{"formula": "cubic Co₂MgZr", "sg": "Fm-3m", "xc": "PET-OMat-S (machine-learned potential)", "minimum optical phonon frequency ω_min at the Γ point (imaginary modes negative) [cm-1]": 184.2}
{"formula": "Mg2IrZn2", "sg": "C2/c", "xc": "PBEsol", "minimum optical phonon frequency ω_min at the Γ point (imaginary modes negative) [cm-1]": 83.41}
{"formula": "monoclinic As₂BaP", "sg": "C2/m", "xc": "PBEsol", "minimum optical phonon frequency ω_min at the Γ point (imaginary modes negative) [cm-1]": 52.71}
{"formula": "hexagonal Co₃Ni₃Pt", "sg": "P6₃/m", "xc": "PBEsol", "minimum optical phonon frequency ω_min at the Γ point (imaginary modes negative) [cm-1]": 104.3}